First-principles data

At the SevenNet-0 (machine-learned potential) level, Ge<sub>7</sub>Si<sub>5</sub> (Cm, monoclinic) shows an incompressibility of 67 GPa.